## Ca2Sr6N4Se [R3m]
PET-OMat-S (machine-learned potential) results
highest phonon frequency at q = 0 for the cell used in the calculation: 423.2 1/cm
excess enthalpy over a mechanical mixture of F-43m Ca8N4Se and F-43m Sr8N4Se: -1.796 meV atom⁻¹

## GaAl3AsSb3 [Pmm2]
HSE06 results
highest phonon frequency at q = 0 for the cell used in the calculation: 350.3 1/cm
excess enthalpy over a mechanical mixture of Pmm2 Ga4AsSb3 and Pmm2 Al4AsSb3: 9.911 meV atom⁻¹

## CdK2Br2Cl2 [C2/m]
HSE06 results
highest phonon frequency at q = 0 for the cell used in the calculation: 232.4 1/cm

## Al3BAs4 [Amm2]
PBEsol results
highest phonon frequency at q = 0 for the cell used in the calculation: 537.4 1/cm

## NiCu2 [Cmcm], on the lattice of TiCu2
r2SCAN results
highest phonon frequency at q = 0 for the cell used in the calculation: 171.0 1/cm

## InZnPTe [R3m]
PBEsol results
highest phonon frequency at q = 0 for the cell used in the calculation: 332.5 1/cm

## Te2AsPCl2 [Pm]
r²SCAN+D3(BJ) results
highest phonon frequency at q = 0 for the cell used in the calculation: 331.5 1/cm
excess enthalpy over a mechanical mixture of P3m1 TeAsCl and P3m1 TePCl: -7.425 meV atom⁻¹

## Sn3GeO4 [I4mm]
rVV10 results
highest phonon frequency at q = 0 for the cell used in the calculation: 499.0 1/cm

## BeSrSbH [P3m1]
PBEsol results
highest phonon frequency at q = 0 for the cell used in the calculation: 1462 1/cm

## AuSeBr [P-1]
HSE06+D3(BJ) results
highest phonon frequency at q = 0 for the cell used in the calculation: 275.9 1/cm

## InTlSe [P2_1/m]
r2SCAN results
highest phonon frequency at q = 0 for the cell used in the calculation: 175.2 1/cm

## Ga3BN4 [P-43m]
LDA results
highest phonon frequency at q = 0 for the cell used in the calculation: 751.6 1/cm